DFT results

PBEsol predicts that copper grain-boundary diffusion along the CSL Σ5 (310)[001] symmetric tilt boundary in face-centred cubic gold (remark: the same calculation in r2SCAN missed its lab check) has a Cu_Au–V_Au pair migration barrier along [001] of 0.69 eV, a diffusion barrier of the Cu interstitial or interstitialcy along [001] of 0.36 eV and a diffusion barrier of the Cu interstitial or interstitialcy along [13̄0] of 0.76 eV.